Formula	Space group	System	Theory	Result
tetragonal Ba₂S₃	#109	-	r2SCAN+rVV10	elastic compliance sum S11 + S12 at 0 K 18.7 1/TPa; S13 at 0 K -6.88 1/TPa; S33 at 0 K 16.9 1/TPa
orthorhombic MgZnTe₂	#31	electrons as charge carriers	HSE06 with spin–orbit coupling	thermopower S with 1e+18 carriers/cm³ at 600 K -414 uV/K; thermopower S with 1e+19 carriers/cm³ at 600 K -244 uV/K; thermopower S with 1e+20 carriers/cm³ at 600 K -127 uV/K; thermopower S with 1e+21 carriers/cm³ at 600 K -74 uV/K
SrSiO3	P-1	-	r²SCAN	Fröhlich-model mass m* of valence-band holes 5.2 m_0; electron effective mass in the Fröhlich model 0.48 m_0
Ca2InGaO5	Cmc21	-	r²SCAN	strongest infrared line wavenumber 358 1/cm; absolute infrared intensity of the most intense band 857 km/mol; infrared intensity sum 5753 km/mol; highest polar LO phonon frequency 733 1/cm